When the (11-20) surface plane of In8AuPd6 (space group R-3, rhombohedral) (t_film = 7.8 Å) is calculated with PBEsol, the near-Fermi-level density of states (DOS, window half-width ≈ 0.2 eV) is 0.422 states/eV per atom.

When ScTi4Ir5 (space group P4/mmm) is calculated with optPBE-vdW, the near-Fermi-level density of states (DOS, window half-width ≈ 0.2 eV) is 0.877 states/eV per atom.

We ran v2-sregTM on Sn6PdPt2 (space group P-3m1, trigonal) and found that its near-Fermi-level density of states (DOS, window half-width ≈ 0.2 eV) is 0.341 states/eV per atom.

When Fe5Si (space group P-3m1) is calculated with PBEsol, the near-Fermi-level density of states (DOS, window half-width ≈ 0.2 eV) is 0.800 states/eV per atom, the spin polarisation in the vicinity of the Fermi level is -12.69 % and the maximum spin magnetic moment on a single atom is 2.376 μ_B.

We ran HSE06 on Sn2Al3CoSc3 (space group P-62m, hexagonal) and found that its near-Fermi-level density of states (DOS, window half-width ≈ 0.2 eV) is 0.235 states/eV per atom.

When the (001) surface of LiLaGe2 (space group Pnma) (10.8 Å film) is calculated with r2SCAN, the near-Fermi-level density of states (DOS, window half-width ≈ 0.2 eV) is 0.187 states/eV per atom.

When the (001) surface of Hf3TiIn (space group Cmcm) (6.5 Å film) is calculated with GAM, the near-Fermi-level density of states (DOS, window half-width ≈ 0.2 eV) is 1.256 states/eV per atom.

We ran HSE06 on AlCu2Pt (space group I-4m2, tetragonal) and found that its near-Fermi-level density of states (DOS, window half-width ≈ 0.2 eV) is 0.260 states/eV per atom and its mean Fermi velocity ⟨vF⟩ is 10.06 10⁵ m/s.

When the (1 1 0) surface plane of Ga5YLa4 (space group P4/mmm, tetragonal) (t_film = 10.3 Å) is calculated with HSE06, the near-Fermi-level density of states (DOS, window half-width ≈ 0.2 eV) is 0.485 states/eV per atom.

When the (10-11) surface of Ir3Cu2 (space group R-3m) (4.6 Å film) is calculated with r2SCAN+SOC (remark: doubtful: the cells may differ in a second way, such as a distortion that only some of them made, so their differences needn't come from the stated change), the near-Fermi-level density of states (DOS, window half-width ≈ 0.2 eV) is 1.200 states/eV per atom.

We ran r2SCAN+SOC on the (1 1 1) surface plane of In2Sc6N (space group Fm-3m, cubic) (t_film = 20.6 Å) and found that its near-Fermi-level density of states (DOS, window half-width ≈ 0.2 eV) is 1.010 states/eV per atom.

When the (1 0 0) surface plane of Ni2LaSi2 (space group P4/nmm, tetragonal) (t_film = 4.0 Å) is calculated with r2SCAN+rVV10, the near-Fermi-level density of states (DOS, window half-width ≈ 0.2 eV) is 0.622 states/eV per atom.

When Tb2O2Te (space group I4/mmm) is calculated with PBEsol+SOC, the near-Fermi-level density of states (DOS, window half-width ≈ 0.2 eV) is 2.698 states/eV per atom, the maximum spin magnetic moment on a single atom is 5.720 μ_B and the maximum absolute local orbital moment is 1.773 μ_B.

We ran r2SCAN on the (110) surface of IrCoAl2 (space group P4/mmm) (8.3 Å film) and found that its near-Fermi-level density of states (DOS, window half-width ≈ 0.2 eV) is 0.411 states/eV per atom, its spin polarisation in the vicinity of the Fermi level is -21.26 % and its maximum spin magnetic moment on a single atom is 1.205 μ_B.

We ran r2SCAN+rVV10 on the (0 1 0) surface plane of CrV11 (space group Cmmm, orthorhombic) (t_film = 12.5 Å) and found that its near-Fermi-level density of states (DOS, window half-width ≈ 0.2 eV) is 1.517 states/eV per atom.

When RhRuZrMg (space group F-43m, cubic) is calculated with r2SCAN, the near-Fermi-level density of states (DOS, window half-width ≈ 0.2 eV) is 0.571 states/eV per atom and the mean Fermi velocity ⟨vF⟩ is 5.452 10⁵ m/s.

When the (11-20) surface plane of Cu2YLaSi2 (space group P-3m1, trigonal) (t_film = 4.1 Å) is calculated with AM05 (remark: doubtful: the cells may differ in a second way, such as a distortion that only some of them made, so their differences needn't come from the stated change), the near-Fermi-level density of states (DOS, window half-width ≈ 0.2 eV) is 0.494 states/eV per atom.

We ran HSE06 on the (1 0 0) surface plane of InAg2Sr2 (space group C2/c, monoclinic) (t_film = 10.3 Å) and found that its near-Fermi-level density of states (DOS, window half-width ≈ 0.2 eV) is 0.491 states/eV per atom.

We ran r2SCAN+SOC on Ga6Mg2Ba (space group Immm, orthorhombic) and found that its near-Fermi-level density of states (DOS, window half-width ≈ 0.2 eV) is 0.290 states/eV per atom.

We ran BEEF-vdW on the (1 1 0) surface plane of Sn4AgSe5 (space group I4/m, tetragonal) (t_film = 6.5 Å) and found that its near-Fermi-level density of states (DOS, window half-width ≈ 0.2 eV) is 0.400 states/eV per atom.

We ran HSE12s on the (111) surface of Sc3Ga (space group Pm-3m) (10.0 Å film) and found that its near-Fermi-level density of states (DOS, window half-width ≈ 0.2 eV) is 0.937 states/eV per atom.

When the (1 0 0) surface plane of NiCoLaP2 (space group I-4m2, tetragonal) (t_film = 7.6 Å) is calculated with HSE12, the near-Fermi-level density of states (DOS, window half-width ≈ 0.2 eV) is 0.202 states/eV per atom, the spin polarisation in the vicinity of the Fermi level is 43.50 % and the maximum spin magnetic moment on a single atom is 1.805 μ_B.

When the (001) surface of Au2GeSb (space group Pmmn) (14.8 Å film) is calculated with MGGAC (remark: doubtful), the near-Fermi-level density of states (DOS, window half-width ≈ 0.2 eV) is 0.383 states/eV per atom.

We ran LDA on the (11-20) surface of Co3AgCu3 (space group R3m) (3.8 Å film) and found that its near-Fermi-level density of states (DOS, window half-width ≈ 0.2 eV) is 0.891 states/eV per atom and its maximum spin magnetic moment on a single atom is 1.898 μ_B.